Crystal & Space group & Functional & Result \\
\hline
Hf3Rh & Fm-3m & PET-OMat-S (machine-learned potential) & shear modulus (Hill average) 24.77 GPa; Young's modulus (Hill average) 69.64 GPa; elastic constant C11 149.2 GPa; elastic constant C12 110.4 GPa; elastic constant C44 29.18 GPa; Poisson's ratio (Hill average) 0.406 \\
Rb2NaLiTe2 & P-4m2 & PET-OMat-S (machine-learned potential) & shear modulus (Hill average) 8.85 GPa; Young's modulus (Hill average) 22.52 GPa; elastic constant C11 30.74 GPa; elastic constant C12 8.46 GPa; elastic constant C13 11.54 GPa; elastic constant C33 24.39 GPa \\
sodium lithium thallium iodide (Na$_2$LiTlI$_4$) & Cmmm, no. 65 & PET-MAD-S 1.6+D3(BJ) (machine-learned potential) & shear modulus (Hill average) 9.33 GPa; Young's modulus (Hill average) 24.09 GPa; highest zone-centre vibration of the computed cell 204.3 cm⁻¹; Poisson's ratio (Hill average) 0.291; longitudinal speed of sound in a polycrystal 2.565 km/s; transverse speed of sound in a polycrystal 1.391 km/s \\
TaNi5 & F-43m & SevenNet-0 (machine-learned potential) & shear modulus (Hill average) 66.14 GPa; Young's modulus (Hill average) 180.1 GPa; elastic constant C11 278.4 GPa; elastic constant C12 186.3 GPa; elastic constant C44 84.34 GPa; Poisson's ratio (Hill average) 0.362 \\
indium gallium nitride (In$_5$Ga$_2$N$_7$) & R3m, no. 160 & PET-OMAD-S (machine-learned potential) & shear modulus (Hill average) 57.05 GPa; Young's modulus (Hill average) 150.6 GPa; elastic constant C11 225.6 GPa; elastic constant C12 97.02 GPa; elastic constant C13 84.51 GPa; elastic constant C33 274.5 GPa \\
AlRuGa intermetallic & Cmcm, no. 63 & MACE-MPA-0 (machine-learned potential) & shear modulus (Hill average) 92.43 GPa; Young's modulus (Hill average) 232.4 GPa; Poisson's ratio (Hill average) 0.257; longitudinal speed of sound in a polycrystal 6.033 km/s; transverse speed of sound in a polycrystal 3.450 km/s; elastic Debye temperature 472.4 K \\
Pt$_2$CuGa intermetallic & Cmmm, no. 65 & PET-MAD-S 1.6 (machine-learned potential) & shear modulus (Hill average) 71.60 GPa; Young's modulus (Hill average) 190.5 GPa; Poisson's ratio (Hill average) 0.330; longitudinal speed of sound in a polycrystal 4.262 km/s; transverse speed of sound in a polycrystal 2.145 km/s; elastic Debye temperature 297.4 K \\
HfPd$_2$Cu intermetallic & P4/mmm, no. 123 & PET-OMAD-S (machine-learned potential) & shear modulus (Hill average) 51.98 GPa; Young's modulus (Hill average) 140.8 GPa; elastic constant C11 215.8 GPa; elastic constant C12 129.7 GPa; elastic constant C13 132.4 GPa; elastic constant C33 227.4 GPa \\
Na4Be4AsP3 & Imm2 & PET-MAD-S 1.6+D3(BJ) (machine-learned potential) & shear modulus (Hill average) 52.42 GPa; Young's modulus (Hill average) 119.9 GPa; highest zone-centre vibration of the computed cell 675.6 cm⁻¹; energy of mixing from NaBeP and NaBeAs in the P63/mmc structure 3.486 meV/atom; Poisson's ratio (Hill average) 0.143; longitudinal speed of sound in a polycrystal 7.197 km/s \\
BeHg$_3$Mg$_2$Se$_3$Te$_3$ & Cm, no. 8 & PBEsol & shear modulus (Hill average) 15.61 GPa; Young's modulus (Hill average) 41.90 GPa; Poisson's ratio (Hill average) 0.342; longitudinal speed of sound in a polycrystal 3.233 km/s; transverse speed of sound in a polycrystal 1.583 km/s \\
magnesium thallium selenide (MgTl$_2$Se$_4$) & R$\bar{3}$m, no. 166 & PET-OMAD-S+D3(BJ) (machine-learned potential) & shear modulus (Hill average) 12.70 GPa; Young's modulus (Hill average) 34.42 GPa; elastic constant C11 56.74 GPa; elastic constant C12 40.17 GPa; elastic constant C13 20.46 GPa; elastic constant C33 81.39 GPa \\
Ni4InSb & C2/m & MACE-MPA-0 (machine-learned potential) & shear modulus (Hill average) 25.31 GPa; Young's modulus (Hill average) 71.32 GPa; Poisson's ratio (Hill average) 0.409; longitudinal speed of sound in a polycrystal 4.201 km/s; transverse speed of sound in a polycrystal 1.650 km/s; elastic Debye temperature 230.8 K \\
Cs2Sn2Br5Cl & Pmc21 & PET-OMAD-S+D3(BJ) (machine-learned potential) & shear modulus (Hill average) 8.19 GPa; Young's modulus (Hill average) 21.47 GPa; highest zone-centre vibration of the computed cell 185.5 cm⁻¹; Poisson's ratio (Hill average) 0.310; longitudinal speed of sound in a polycrystal 2.504 km/s; transverse speed of sound in a polycrystal 1.313 km/s \\
rubidium potassium chloride (Rb$_2$KCl$_3$) & P$\bar{3}$m1, no. 164 & PET-MAD-S 1.6 (machine-learned potential) & shear modulus (Hill average) 10.15 GPa; Young's modulus (Hill average) 25.37 GPa; elastic constant C11 29.49 GPa; elastic constant C12 8.41 GPa; elastic constant C13 12.55 GPa; elastic constant C33 25.94 GPa \\
La$_3$NOSSe & Cm, no. 8 & SevenNet-0 (machine-learned potential) & shear modulus (Hill average) 25.42 GPa; Young's modulus (Hill average) 64.06 GPa; highest zone-centre vibration of the computed cell 469.2 cm⁻¹; energy of mixing from La3NOS2 and La3NOSe2 in the C2/m structure 4.149 meV/atom; Poisson's ratio (Hill average) 0.260; longitudinal speed of sound in a polycrystal 3.734 km/s \\
titanium vanadium germanide (TiVGe) & P$\bar{6}$2m, no. 189 & SevenNet-0 (machine-learned potential) & shear modulus (Hill average) 40.43 GPa; Young's modulus (Hill average) 111.0 GPa; energy relative to the P4/nmm structure 54.30 meV/atom; Poisson's ratio (Hill average) 0.372; longitudinal speed of sound in a polycrystal 5.633 km/s; transverse speed of sound in a polycrystal 2.542 km/s \\